First-principles data

| compound | system | theory | remark | binding energy E$_b$ of the antimony 3d5/2 level with respect to the vacuum level of the surface without adsorbates (calibrated to one measured line) [eV] |
|---|---|---|---|---|
| Si(100)-(2×1):H with H–Si–Si–H dimers | Sb atom (in Cl2Sb; bonded to 2 Cl, and to Si of the surface) of the adsorbed product of the step Si-H* + SbCl3 → Si-SbCl2* + HCl, adsorbed at a surface density of 0.85 × 10¹⁴ per cm² | PBEsol ΔSCF on r²SCAN+rVV10 geometries | its lab check passed, but had no case like this; its calibration, in a metal, may not carry over; the product may have lower forms; less sure, as electrons probably drifted into a level that the hole pulls down | 534.57 |